First-principles data

According to band alignment in G0W0 (on r2SCAN's bands), the (01-1) surface of Sr4Sm4Ga3AlO16 (space group P1) (remark: about 0.7 eV more on a face of like energy; 4f levels left out) has a quasiparticle ionisation energy (IE) from G_0W_0 of 7.13 eV, an E_vac − E_CBM (G_0W_0) of 0.98 eV, a VBO for holes coming from CdTe (G₀W₀, most stable face) of 0.84 eV and a limiting energy barrier from CdTe calculated with one-shot GW of 0.84 eV.
At the band alignment in G0W0 (on r2SCAN's bands) level, the (100) surface of Cs-Ag compound CsAg (space group Fm3̄m, #225) shows a quasiparticle ionisation energy (IE) from G_0W_0 of 4.45 eV and a G0W0 electron affinity of the most stable surface of 2.28 eV.